acetylacetone (enol) adsorbed on Si(111), with one CH3 on each top Si atom, molecularly adsorbed at 0.87 per nm² by r2SCAN+rVV10 → surface distortion energy 0.00 eV, E_def(adsorbate) 0.00 eV, ΔE_int of the deformed adsorbate and slab -0.41 eV, E_ads,nl (nonlocal dispersion part of the adsorption energy) -0.28 eV
imidazole adsorbed on amorphous Al2O3 with 7.2 OH per nm², molecularly adsorbed at 0.90 per nm² by r2SCAN+rVV10 (remark: one small patch, and a learned potential made the glass; the surface is metastable, as it has a lower form) → surface distortion energy 0.66 eV, E_def(adsorbate) 0.05 eV, ΔE_int of the deformed adsorbate and slab -2.26 eV, E_ads,nl (nonlocal dispersion part of the adsorption energy) -0.26 eV